DFT results

platinum adatom on aluminum (110); transition-state theory on r2SCAN+rVV10 (remark: this method missed its lab check on barriers; the adatom is metastable, as it's lower once it enters or rearranges the surface); jump rate per path in the next-easiest direction after the easiest at 25 °C: 2.7e-20 s⁻¹; jump rate per path in the next-easiest direction after the easiest at 100 °C: 6.9e-14 s⁻¹; jump rate per path in the next-easiest direction after the easiest at 250 °C: 1.4e-06 s⁻¹; jump rate per path in the next-easiest direction after the easiest at 400 °C: 0.015 s⁻¹
carbon adatom on molybdenum (211); r2SCAN+rVV10 (remark: this method missed its lab check on barriers; the slab's magnetism may be an artefact); lowest hopping diffusion barrier: 1.020 eV; E_d (hopping, second easiest direction): 1.024 eV
amorphous silicon nitride with excess silicon and 13 at.% incorporated H (SiN:H, simulated as Si52N56H16), one Ar atom, deepest energy well in a single cell, centered 2.57 Å from the closest atom of the undisturbed matrix, with a closest contact of 2.66 Å between Ar and H; rev-vdW-DF2 on r2SCAN+rVV10 geometries (remark: not checked against measurements; the glass is a bond-switching model); gas insertion energy E_ins (w.r.t. the free gas, negative for binding): -0.15 eV
purple plague (space group #225), freestanding 2.34-nm-thick (110)-oriented thin film, 11 atomic layers thick, [1-10] transport direction, T = 300 K; PBEsol + non-self-consistent spin-orbit coupling on rescaled r2SCAN geometries (remark: not checked against measurements); ballistic conductance per unit width at E − E_F = -0.2 eV: 19.0 G₀/nm; ballistic conductance per unit width at E − E_F = -0.1 eV: 18.4 G₀/nm; ballistic conductance per unit width at E − E_F = +0.1 eV: 17.3 G₀/nm; ballistic conductance per unit width at E − E_F = +0.2 eV: 16.9 G₀/nm
AlP (F-43m) with C on 6.25% of the P sites (1.5×10²¹ cm⁻³), periodic array of neutral dopants, at the undoped r2SCAN lattice, no spin-orbit coupling; TASK on r2SCAN geometries (remark: not checked against measurements); conduction band edge shift ΔE_c on doping (lowest split level): 0.063 eV; spectral weight of the lowest level formed by splitting of the conduction band edge E_c: 66 %; shift with doping of the next-to-lowest level of the split conduction band minimum (CBM): 0.257 eV; spectral weight of the second-lowest CBM-derived level: 32 %
amorphous Ga-Zn mixed oxide with a molar Ga-to-Zn ratio of 1:1, O atom (bonded to 2 Ga and 1 Zn; 3.91 Å from the defect) at interstitial H (charge -1; as a hydroxyl; nearest metals Zn at 2.4 Å, Ga at 2.5 Å, Ga at 2.6 Å, Zn at 2.6 Å and Ga at 2.9 Å); DFT-r2SCAN (remark: such values missed their lab check; a learned potential made the glass; metals trap two of the electrons); ¹⁷O C_Q: 5.24 MHz; EFG tensor asymmetry: 0.58
tungsten carbide (space group #187), WC-type phase, biaxial tension in (0001), ε_xx = ε_yy, σ_zz = 0, z normal to the plane; DFT-r2SCAN (remark: past the first instability in r2SCAN); in-plane normal stress σ_[2-1-10] at σ_max (+ for tension): 72.6 GPa; in-plane normal stress perpendicular to [2-1-10] at maximum stress (tension positive): 72.6 GPa; shortest W–C bond length at peak stress among bonds present in the unstrained crystal: 2.4 angstrom; d_max(W–C) at peak stress over pairs that are neighbors at zero strain: 2.40 angstrom
4H-silicon carbide, As-for-Si substitution neighboring a Mg-for-Si substitution, 4H polytype, charge 0, spin 1/2, on the quasi-cubic site of Si and the quasi-cubic site of Si, about C1 symmetry, nucleus: As with 4 C at 1.86 to 1.93 Å, part of the defect, 5.01 Å from the atom with the most spin; DFT-HSE06 (remark: the isotropic part lacks core polarization; in a test radical the isotropic part was over 25% off the all-electron value); Fermi contact hyperfine constant of ⁷⁵As: 0.79 MHz; axial component T of the As-75 hyperfine tensor (A∥ = a_iso + 2T): 1.27 MHz
inward migration of O at the mixed Si/Ti-terminated (131) surface of C54-TiSi2, axes a < b < c, the most weakly bound atom of an adsorbed layer of 5.4 O atoms/nm² (4 per cell), with the others left on the surface, from its most stable site up to 2.15 Å deep to that 2.15 to 4.3 Å deep; RPBE on rescaled rev-vdW-DF2 geometries (remark: not checked against measurements; metastable, as a structure with another adatom moved lies lower); overall electronic energy barrier (w/o ZPVE): 0.94 eV
amorphous In-Ga mixed oxide with a molar In-to-Ga ratio of 1:2, O atom (of a hydroxyl; neighbours Ga at 1.87 Å (which has 4 O), Ga at 1.96 Å (6 O); H at 0.976 Å; 0.98 Å from the defect) at interstitial H (charge +1; as a hydroxyl; nearest metals Ga at 2.4 Å, Ga at 2.5 Å, In at 3.0 Å, Ga at 3.2 Å and Ga at 3.3 Å); r2SCAN with half a core hole (remark: such values missed their lab check; a learned potential made the glass; includes a lasting rearrangement of the glass); ΔE_onset (O K-edge XAS, relative to the same atom without the defect): 2.92 eV; shift of the intensity-weighted mean energy of the O K-edge absorption vs. the same atom with the defect absent: 1.49 eV
first transition state in the aqueous oxidation of the Si-H bond of SiF3-H by H2O2 with HCl, 3 further explicit waters, etchant at 1 mol/L, its parts already together, multistep oxidation; at this point: Si-O forms and H transfer; ωB97M-V/SMD//B3LYP-D4; Wiberg bond order between the central Si and the leaving H: 0.84; central Si atomic charge (IAO): 1.79 e; IAO-derived partial atomic charge on the H being displaced: -0.21 e; bond order (Wiberg) of the nascent Si–O bond: 0.33
Ge(100)-(2×1):H,SH with one of each on every dimer and all SH along the same edge of the row, Al atom (in C2H6Al; bonded to 2 C, and to 2 S of the surface) of the adsorbed product of the step S-H* + AlMe3 → S-AlMe2* + CH4, surface concentration Γ = 0.78 nm⁻²; r2SCAN+rVV10 (remark: the product may have lower forms); Al–C bond length: 1.95 angstrom; shortest Al(adsorbate)–S(surface) bond length: 2.28 angstrom; longest Al–S bond length to the surface: 2.50 angstrom; perpendicular height above the outermost heavy atom of the adsorbate-free substrate: 1.1 angstrom
ZrSiO4 (space group I41/amd), vacancy of O next to a vacancy of O, charge -1, spin 1/2, about C2 symmetry, nucleus: Zr with 6 O at 2.23 to 2.32 Å, with the most spin; PBEsol on HSE06 geometries (remark: hardly checked against measurements for such a metal; this charge is never the stable one; much of the isotropic part may be the PAW potential's error; the isotropic part is numerically unsure by about 3 MHz; the orbital term is left out, and may be large; the isotropic part lacks core polarization); ⁹¹Zr Fermi contact term A_iso: 75.7 MHz
H3O⁺-promoted hydrolysis of the Si–F bond of Si(OH)3-F in aqueous acid, no additional explicit waters, 1 M etchant, associative pathway; ωB97M-V/C-PCM//B3LYP-D4 (remark: this method missed its lab check; with so few waters the separated reactants lie too high, so the etchant seems too reactive); ΔG_RC relative to isolated reactants (T = 25 °C): -3.9 kJ mol⁻¹; Gibbs free energy difference ΔG at 25 °C of transition state 1 (Si-O formation accompanied by H transfer) with respect to the sum of the isolated reactants: 38.5 kJ mol⁻¹; free energy of the adduct intermediate relative to the isolated reactants at 25 °C: 13.9 kJ mol⁻¹; free-energy change from the separated reactants to the second transition state (Si–F bond scission accompanied by hydrogen transfer) at 25 °C: 125.0 kJ mol⁻¹; Gibbs free energy of the product complex relative to the separated reactants at 25 °C: 68.9 kJ mol⁻¹
rutile tin dioxide, Mn-for-Sn substitution, charge 0, spin 3/2, about D2h symmetry, nucleus: Mn with 6 O at 1.94 to 1.96 Å, part of the defect and with the most spin; r2SCAN on HSE06 geometries; Voronoi atomic spin population ρ: 2.913 electrons
amorphous Ga-Zn mixed oxide with a molar Ga-to-Zn ratio of 2:1, mean spectrum of 8 random O atoms, no defects, quench #6, broadening = 1 eV, energy calibrated to expt. ZnO peak; r2SCAN with a full core hole (remark: such values missed their lab check; a learned potential made the glass); E_onset (O K-edge, σ = 0.25 Mb): 532.75 eV; O K-edge XAS centroid (528–548 eV): 538.81 eV; energy position E_max of the only O K-edge XAS maximum: 534.7 eV
(001) facet of monoclinic ZrO2 hydroxylated to 7.5 bridging OH sites per nm², band of the O-H stretch of hydrogen-bonded OH bonded to two Zr (the lower in wavenumber of 2 such; one mode per cell) at the reacting site after the step O-H* + MoO2Cl2 → O-MoO2Cl* + HCl, simulation cell of 1.1 nm²; r2SCAN+rVV10 (remark: the product may have lower forms); average bond length for the stretching mode: 0.993 angstrom; interatomic force constant along the bond axis, from the Cartesian Hessian: 35.4 eV/Å²; H···O hydrogen-bond length: 1.79 angstrom
iridium oxide (space group #136), N in an interstitial position, most stable site: N substituting for O with the O atom pushed out, N with 1 O neighbours, O atoms relaxed off their lattice sites, NH3 as N source, H2 released; DFT-r2SCAN (remark: not checked against measurements); heat of solution without zero-point correction: 5.05 eV; heat of solution with zero-point correction: 4.67 eV
amorphous In-Ga-Zn-O (In:Ga:Zn = 3:2:1), hydroxyl's O at interstitial H (charge -1; with two electrons trapped on metals); DFT-r2SCAN (remark: such values missed their lab check; a learned potential made the glass; most sites may ionize in a larger cell; some sites aren't minima in HSE06; some sites include a lasting rearrangement of the glass; most sites are probably less stable than at charge +1); average of abs(C_Q) for oxygen-17 over the 3 sites where it is bound to 3 In: 5.39 MHz; ¹⁷O NMR quadrupolar coupling magnitude abs(C_Q), averaged over the 6 sites with 1 O–In and 1 O–Ga bonds each: 6.13 MHz; mean abs(C_Q) of ¹⁷O over 3 sites coordinated by 1 In, 1 Ga and 1 Zn: 5.50 MHz
AlH3(N(CH3)3) adsorbed on Al/Cu-terminated η2-CuAl(001) (axes b < c < a); rev-vdW-DF2; change in zero-point energy upon adsorption: 0.08 eV; adsorbate net charge from Bader charge analysis: -0.53 e; change in work function due to adsorption of one adsorbate per 1.23 nm²: -1.33 eV; highest harmonic vibrational frequency of the adsorbate: 3047 cm^-1
carbon (space group #227), Si at a substitutional site neighboring interstitial C, charge +1, spin 1/2, about Cs symmetry, nucleus: C with 4 C at 1.48 to 1.58 Å, 2.18 Å from the atom with the most spin, mean of 2 alike; DD-PBE0 on HSE06 geometries; ¹³C isotropic hyperfine parameter a_iso: 26.5 MHz; anisotropic ¹³C HFC A_aniso (A∥ = A_iso + 2A_aniso): 2.52 MHz; Voronoi atomic spin population ρ: 0.019 electrons
polar orthorhombic HfO2 (space group 29) with cation-site Gd at 6.25% and compensating O vacancies on 1.56% of the O sublattice, (111) epitaxial film, biaxial strain of 0%, alloy modelled by one Hf30Gd2O63 SQS, spatially uniform switching where the spacer layers turn polar and the polar layers turn into spacers; r2SCAN+rVV10 (remark: not checked against measurements); transition-state energy for polarization switching, relative to the initial polar state: 66.2 meV per formula unit; energy of the switched state referenced to the as-built state, dopants staying on the same sites: 18.6 meV per formula unit; switched charge density along c divided by two (P_s): 49.3 μC/cm²; OOP spontaneous polarization: 28.7 μC/cm²
amorphous Nb2O5, one triplet O2 molecule, at one cell's lowest site, centred 1.17 Å from the nearest atom of the undisturbed glass, closest contact O to O 2.67 Å; r2SCAN on r2SCAN+rVV10 geometries (remark: not checked against measurements; a learned potential made the glass; bonds of the glass change; the search can miss sites where the gas takes an electron or reacts; counted from a lower form of the glass); gas insertion energy E_ins (w.r.t. the free gas, negative for binding): 0.20 eV
sphalerite-structure GaN:(Zn,W) with 25 at.% Zn and 8.33 at.% W relative to all cations, fully relaxed, single Ga32Zn12W4N48 SQS; r2SCAN+rVV10; V per cation: 23.37 Å³
an O vacancy holding one H in amorphous In-Ga-Sn-Zn oxide (In:Ga:Sn:Zn = 2:1:1:2), charge 0, with H bonded to Zn at 1.84 Å, In at 1.91 Å, and 2.77 Å from the nearest O; DFT-r2SCAN (remark: a learned potential made the glass); QTAIM charge of H: -0.42 e
amorphous In-Ga-Zn-O (In:Ga:Zn = 1:4:1), In atom (bonded to 5 O at 2.09 to 2.17 Å), undefected host, quenched structure no. 5; DFT-r2SCAN (remark: such values missed their lab check, which had only other elements; a learned potential made the glass); C_Q (e²qQ/h) of ¹¹⁵In: 252 MHz; EFG tensor asymmetry: 0.13
bare Cu(100), N atom (in C6H18N3Sn; bonded to 2 C and Sn, and to Cu of the surface) of reacted Sn(NMe2)4 (split into C6H18N3Sn (on Cu) and C2H6N (on Cu)), coverage 0.99 per nm²; r2SCAN ΔSCF on r2SCAN+rVV10 geometries (remark: its lab check passed, but had no case like this; other products may be lower); BE(N 1s) relative to the Fermi edge with single-line experimental calibration: 398.02 eV
ClF3 on the fully Si–CH3 terminated Si(111) surface, coverage 0.87 per nm², reacted: split into FCl (unbound), CH3F (with CH3 from the surface, unbound) and F (on Si), 2 Cl-F bonds opened; r2SCAN+rVV10 (remark: not checked against measurements); energy of reactive adsorption from the gas phase, negative for exothermic adsorption: -4.59 eV
amorphous In-Zn mixed oxide with a molar In-to-Zn ratio of 1:2, O atom (neighbours Zn at 2.07 Å (which has 3 O), Zn at 2.07 Å (4 O), Zn at 2.11 Å (5 O), Zn at 2.13 Å (5 O), Zn at 2.32 Å (5 O); 2.67 Å from the defect) at an O vacancy (charge 0; the missing O was bonded to 4 Zn; nearest metals Zn at 1.4 Å, Zn at 1.6 Å, Zn at 1.7 Å, Zn at 2.3 Å and Zn at 3.1 Å), 1 eV line broadening, absolute energy scale set by the measured peak of ZnO; LAK with a full core hole on r2SCAN geometries (remark: such values missed their lab check; a learned potential made the glass); E_onset (O K-edge, σ = 0.25 Mb): 531.40 eV; O K-edge XAS centroid (528–548 eV): 538.17 eV; O K-edge NEXAFS peak position (1st of 4): 533.8 eV; energy of the 2nd of 4 peaks in the O K-edge XANES: 537.1 eV; E_peak (O K-edge absorption, peak 3 of 4): 542.0 eV; O K-edge XAS peak position (4th of 4 peaks): 546.5 eV
amorphous WO3, reaction W-O + HBr → W-Br + H-O of one molecule with one W-O bond, at one 1.69 Å bond picked as typical, with the attacked W bonded to 5 O, and the leaving O to 1 W; r2SCAN+rVV10 (remark: a learned potential made the glass; its cells are open ones, with large voids); ZPE correction to the energy of the reactant complex (relative to the isolated molecule and pristine glass): 0.03 eV
intermediate of the gas-phase protolysis SiH(N(CH3)2)3 + HBr → SiHBr(N(CH3)2)2 + HN(CH3)2, singlet PES, new H–N bond alongside the initial Si–N bond, without any other reacting bonds; ωB97X-D3(BJ); entropy with respect to the infinitely separated reactants (298 K, 1 bar): -140.5 J/(mol K); Hirshfeld partial charge summed over the first reactant's atoms: 0.46 e
LaF3(0001) surface, ligand transfer F* + BBr3 → Br* + BFBr2, which hands Br to a top La atom (originally bonded to 9 F), cell area 1.33 nm²; ωB97M-V//r2SCAN+rVV10 (remark: r2SCAN+rVV10 missed its lab check on barriers; a lower path may exist); activation barrier relative to the adsorbed state: 0.71 eV; transition state energy with respect to the separated reactants: -0.85 eV; reverse barrier from the adsorbed products: 1.47 eV